LuAl3O6 (R3) was studied in DFT (PBE), where its electron effective mass m* equals 0.40 mₑ.
Within DFT (PBE), monoclinic Zn₂As₂O₇ (C2/m, no. 12) (under uniaxial strain of +2% in the [010] direction, other dimensions fixed) is found to have an electron effective mass m* of 0.26 mₑ.
tetragonal lead zirconium titanium oxide Pb₃ZrTi₂O₉ (P4mm, no. 99) was studied in DFT (r2SCAN) (remark: doubtful: it relaxed to a cell whose proportions differ from the given one's by over 8%), where its electron effective mass m* equals 0.92 mₑ.
cubic barium bismuth niobium oxide Ba₂BiNbO₆ (Fm3̄m, no. 225) was studied in DFT (PBE), where its electron effective mass m* equals 0.97 mₑ.
cubic PbZrO3 (Pm-3m) was studied in DFT-LDA, where its electron effective mass m* equals 0.27 mₑ.
Al5P2As3 (R3m) was studied in DFT (PBE), where its electron effective mass m* equals 0.33 mₑ.
Ga2AlAs3 (P3m1) was studied in PW91, where its electron effective mass m* equals 0.06 mₑ.
Within DFT (r2SCAN), cubic TiNi₄SiO₈ (F4̄3m, no. 216) (remark: doubtful) is found to have an electron effective mass m* of 3.55 mₑ.
monoclinic BaB₂S₄ (Cc, no. 9) was studied in DFT (r2SCAN), where its electron effective mass m* equals 1.17 mₑ.
Within r²SCAN+D3(BJ), monoclinic Ga₃In₃S₂Se₄ (Cm, no. 8) (under uniaxial strain of -3% in the [100] direction, other dimensions fixed) is found to have an electron effective mass m* of 0.15 mₑ.
Within DFT (PBE), trigonal aluminum indium nitride Al₂InN₃ (P3̄m1, no. 164) (ε_biax = -2% in the (0001) plane) is found to have an electron effective mass m* of 0.38 mₑ.
Within DFT (PBEsol), a two-dimensional crystal of MoW₂S₃Se₃ (biaxial strain ε∥ = +1%) is found to have an electron effective mass m* of 0.40 mₑ.
Within DFT (PBEsol), LaBiAl2O6 (I-42m) is found to have an electron effective mass m* of 0.29 mₑ.
orthorhombic ZrSi₂O₆ (C222, no. 21) was studied in DFT-LDA, where its electron effective mass m* equals 0.57 mₑ.
Within DFT (PBEsol), trigonal ordered Ga₀.₇₅Al₀.₂₅N (P3m1, no. 156) (+0.8% axial strain in the [0001] direction) is found to have an electron effective mass m* of 0.20 mₑ.
LiCuS (P63/mmc) was studied in PBE+D3, where its electron effective mass m* equals 0.17 mₑ.